Task: estimate the r2SCAN+rVV10 result for wurtzite AlN co-doped with Zn on 4.17% of cation sites and O on 4.17% of anion sites (zero pressure, one Al46Zn2N46O2 SQS).
Answer: Bader charge of Al (average) 2.50 e, Bader charge of Zn (average) 1.10 e, Bader charge of N (average) -2.48 e and Bader charge of O (average) -1.73 e

Q: What does r2SCAN+rVV10 give for B1-phase Al0.67Sc0.33N with Lu occupying 2.08% of cation sites (zero pressure, one Al31Sc16LuN48 SQS)?
A: The Bader charge of Al (average) is 2.52 e, the Bader charge of Sc (average) is 1.89 e, the Bader charge of Lu (average) is 1.93 e and the Bader charge of N (average) is -2.30 e.

Task: estimate the r2SCAN+rVV10 result for wurtzite-type Al0.75Sc0.25N containing 2.08 at.% substitutional phosphorus on an anion basis (zero pressure, one Al36Sc12PN47 SQS).
Answer: Bader charge of Al (average) 2.49 e, Bader charge of Sc (average) 1.89 e, Bader charge of N (average) -2.34 e and Bader charge of P (average) -2.21 e

Q: What does r2SCAN+rVV10 give for ZB AlN containing 12.5% boron (cation basis) (zero pressure, one Al42B6N48 SQS)?
A: The Bader charge of Al (average) is 2.49 e, the Bader charge of B (average) is 2.18 e and the Bader charge of N (average) is -2.45 e.

Task: estimate the r2SCAN+rVV10 result for layered hexagonal (held flat) AlN with Sc on 33.3% of the cation sites (clamped to the wurtzite phase's (0001) plane at +3% biaxial strain, one quasi-random Al32Sc16N48 cell).
Answer: Bader charge of Al (average) 2.51 e, Bader charge of Sc (average) 1.87 e and Bader charge of N (average) -2.30 e

Q: What does r2SCAN+rVV10 give for Al0.67Sc0.33N with 8.33% cation-site Lu doping in the layered-hexagonal (h-BN-type) phase, layers held planar (zero pressure, one Al28Sc16Lu4N48 SQS)?
A: The Bader charge of Al (average) is 2.50 e, the Bader charge of Sc (average) is 1.88 e, the Bader charge of Lu (average) is 1.92 e and the Bader charge of N (average) is -2.25 e.

Q: What does r2SCAN+rVV10 give for zb-AlN:Ca,Si with Ca on 8.33% and Si on 8.33% of cation sites (zero pressure, one Al40Ca4Si4N48 SQS)?
A: The Bader charge of Al (average) is 2.49 e, the Bader charge of Si (average) is 3.12 e, the Bader charge of Ca (average) is 1.42 e and the Bader charge of N (average) is -2.45 e.

Q: What does r2SCAN+rVV10 give for layered hexagonal phase of AlN containing calcium at 8.33% and silicon at 8.33% of the cation sites, constrained to stay flat (epitaxial constraint: wurtzite-phase (0001), biaxial strain +1%, single quasirandom configuration, Al40Ca4Si4N48)?
A: The Bader charge of Al (average) is 2.52 e, the Bader charge of Ca (average) is 1.34 e, the Bader charge of Si (average) is 3.17 e and the Bader charge of N (average) is -2.48 e.

Q: What does r2SCAN+rVV10 give for zinc blende AlN with Zn on 25% of the cation sites and Si on 25% of the cation sites (stress-free, one quasi-random Al24Zn12Si12N48 cell)?
A: The Bader charge of Al (average) is 2.50 e, the Bader charge of Si (average) is 3.14 e, the Bader charge of Zn (average) is 1.10 e and the Bader charge of N (average) is -2.31 e.

Q: What does r2SCAN+rVV10 give for wurtzite-structure AlN with 16.7% of its cation sites occupied by Sc ((0001) film, biaxial strain ε = -2%, one quasi-random cation arrangement in an Al40Sc8N48 cell)?
A: The Bader charge of Al (average) is 2.50 e, the Bader charge of Sc (average) is 1.87 e and the Bader charge of N (average) is -2.39 e.

Q: What does r2SCAN+rVV10 give for the zinc blende phase of AlN with 4.17% of the cations and 4.17% of the N atoms removed to form compensating vacancies (fully relaxed Al46N46 supercell)?
A: The Bader charge of Al (average) is 2.48 e and the Bader charge of N (average) is -2.48 e.

Q: What does r2SCAN+rVV10 give for wurtzite-structure AlN with 8.33% of its cation sites occupied by Lu ((0001) film, biaxial strain ε = +2%, one quasi-random cation arrangement in an Al44Lu4N48 cell)?
A: The Bader charge of Al (average) is 2.49 e, the Bader charge of Lu (average) is 1.95 e and the Bader charge of N (average) is -2.45 e.